Calculated properties

the second intermediate in the aqueous cleavage of the Ge-Ge bond of Ge(GeH3)(OH)2-GeH3 (a cluster model of germanium) by HF (4 further explicit waters, etchant at 1 mol/L, associative path; at this point: with the bond broken and a new group on the center) was studied in ωB97M-V/SMD//B3LYP-D4, where its IAO net charge q(Ge) of the central atom equals 1.39 e, its net atomic charge of the leaving Ge from IAO population analysis equals -0.37 e and its Wiberg bond order of the new Ge–F bond equals 0.61.